Q³ α-cristobalite SiO<sub>2</sub>(101) surface (4.9 SiOH nm⁻²), band of the rock of CH3 bonded to C (mixed with the C-C stretch of CH3 bonded to C; the 2nd highest in wavenumber of 3 such; 5 modes per cell) at the reacting site after the step O-H* + Mo(NtBu)2(NMe2)2 → O-Mo(NtBu)2(NMe2)* + HNMe2, simulation cell of 1.6 nm² | r2SCAN+rVV10 (remark: not checked against measurements; the product may have lower forms) | infrared intensity (per cell, field normal to the surface): 2.0 km/mol
clean Si(001)-2×1, band of the bend of SiH bonded to three Si (2 modes per cell) at the reacting site after the step SiH3Cl(g) → SiH2Cl* + H* (at neighbouring atoms of two dimers in one row (bare Si and bare Ge)), 2.4 nm² cell | PBEsol (remark: not checked against measurements; the product may have lower forms) | infrared intensity (per cell, field normal to the surface): 0.1 km/mol
β-Si<sub>3</sub>N<sub>4</sub>(0001) functionalized with NH<sub>2</sub> at 6.0/nm² and NH at 6.0/nm², band of the Hf-N stretch of NH2 bonded to Hf (mixed with the motion of the slab's own bonds; the higher in wavenumber of 2 such; one mode per cell) at the reacting site before the step N-HfCl(NH2)2* + NH3 → N-Hf(NH2)3* + HCl (earlier: HfCl4 binds at N-H and loses Cl as HCl, then NH3 replaces the grafted group's Cl with NH2, releasing HCl (twice)), simulation cell of 1.5 nm² | PBEsol (remark: not checked against measurements; less sure, as it couples to atoms that were held; rough, from few k-points) | infrared intensity (per cell, summed over both in-plane directions): 77 km/mol